According to r2SCAN+D3(BJ)-ATM, the CaIrO₄ (010) surface (space group #14) (film thickness 10.3 Å) has a largest on-site spin moment of 0.798 Bohr magnetons.